Simulation summary

Nb2MnIr3 (space group P2/m) by PBEsol (remark: doubtful: it relaxed to a cell whose proportions differ from the given one's by over 8%) => calculated band gap 0.0 eV
LaVO4 (space group I41/a), (001) surface, 8.9 Å film by HSE06 => surface energy γ 0.6 J/m2
AsTe<sub>2</sub> (space group P-3m1), (10-10) facet, 14.3 Å film by PBEsol (remark: doubtful) => DOS near E<sub>F</sub> (about ±0.2 eV) 0.518 states/eV per atom
hexagonal InN, sodium dopant on an indium site (NaIn), 1 in 24 by HSE06 => calculated max. energy gap near E<sub>F</sub> 0.271 eV, calculated energy gap between occupied and unoccupied states 0.271 eV, net spin magnetic moment per cell 2 μB, largest atomic spin magnetic moment 0.391 μB; vs experimental value: undoped InN (wurtzite, P63mc): band gap = 0.7 eV (298 K, approximate)
BaMg<sub>4</sub>In<sub>8</sub> (space group C2/m), neutral magnesium vacancy (VMg), 26-atom cell by HSE06 => DOS near E<sub>F</sub> (about ±0.4 eV) 0.384 states/eV per atom
Y<sub>2</sub>Pt<sub>2</sub>Sn (space group P4/mbm) by HSE06 (remark: doubtful: it includes the strain energy of another functional's geometry) => heat of formation -1.3 eV atom⁻¹
TlSe-type TlInTe<sub>2</sub>, tin dopant on an indium site (SnIn), 25% Sn by PBEsol => calculated energy gap between occupied and unoccupied states 0.000 eV
Ag<sub>2</sub>F<sub>5</sub> (space group C2/c), (100) facet, 13.5 Å film by r2SCAN => WF 7.3 eV
Ti<sub>3</sub>MoS<sub>4</sub>Se<sub>2</sub>Te<sub>2</sub> (space group Cm) by rVV10 => cell volume per atom 22 Å3/atom
Sc<sub>5</sub>TiAs<sub>6</sub> (space group C2/m), neutral arsenic vacancy (VAs) (site 1 of 2), 36-atom cell, from the pure elements by PBEsol => formation enthalpy 3.1 eV
ordered Ga<sub>0.75</sub>Al<sub>0.25</sub>P<sub>0.25</sub>As<sub>0.75</sub> (space group P3m1), neutral gallium vacancy (VGa) (next to 3 As and 1 P), 32-atom cell by TASK (remark: doubtful: the moment doesn't fit the electron count, so bands are partly filled on this k-mesh) => net spin magnetic moment per cell 1.111 μB, largest atomic spin magnetic moment 0.287 μB
C16 Al<sub>2</sub>Cu, zirconium dopant on an aluminum site (ZrAl), 25% Zr by r2SCAN => DOS near E<sub>F</sub> (about ±0.4 eV) 0.454 states/eV per atom
RbHg<sub>2</sub>InTe<sub>4</sub> (space group I222), (010) facet, 13.2 Å film by PBEsol => VBM depth below vacuum 5.5 eV
double perovskite Ca<sub>2</sub>OsInO<sub>6</sub>, gallium dopant on an indium site (GaIn), 1 in 4 by TASK (remark: not the ground state) => net spin magnetic moment per cell 12 μB, largest atomic spin magnetic moment 2.292 μB
Cu<sub>2</sub>HgSnS<sub>4</sub> (space group I-42m), arsenic dopant on a copper site (AsCu), 1 in 8 by optB88-vdW (remark: doubtful: it includes the strain energy of another functional's geometry) => substitutional energy 2.1 eV
ordered W<sub>0.25</sub>Mo<sub>0.75</sub>P<sub>1.5</sub>Sb<sub>0.25</sub>As<sub>0.25</sub> (space group Cm) by HSE06 => heat of formation -0.4 eV atom⁻¹
AuCuIn (space group I4mm), (100) facet, 8.5 Å film by r2SCAN => avg. NN distance r<sub>NN</sub> 2.712 angstrom, slab thickness between the outermost nuclei 7.100 angstrom, shortest interatomic contact 2.634 angstrom
InAl<sub>2</sub>NAs<sub>2</sub> (space group P3m1), (11-20) facet, 5.8 Å film by LDA => VBM depth below vacuum 5.3 eV
Si<sub>5</sub>C (space group P2/m), boron dopant on a carbon site (BC), 1 in 4 by MACE-MPA-0 (machine-learned potential) => substitutional energy -1.2 eV
ordered Cd<sub>0.4</sub>Zn<sub>0.6</sub>S<sub>0.8</sub>Se<sub>0.2</sub> (space group Imm2), (100) facet, 7.9 Å film by r2SCAN+SOC (remark: doubtful: it includes the strain energy of another functional's geometry) => surface energy γ 0.5 J/m2
bcc Sr, (111) facet, 8.1 Å film by r2SCAN => DOS near E<sub>F</sub> (about ±0.2 eV) 1.567 states/eV per atom
AgIn2AsSe2 (space group I-4m2), (100) surface, 4.3 Å film by r2SCAN+D3(BJ)-ATM => surface energy γ 0.5 J/m2
MnFeCoNi (space group P3m1) by PBEsol (remark: without LO-TO splitting) => highest-frequency Γ mode without LO–TO splitting 342 cm^-1
VRh<sub>2</sub>Ga (space group P4/mmm), neutral gallium on the rhodium site (Ga<sub>Rh</sub>), 32-atom cell, from the pure elements by HSE06 (remark: doubtful: it includes the strain energy of another functional's geometry) => formation enthalpy 0.9 eV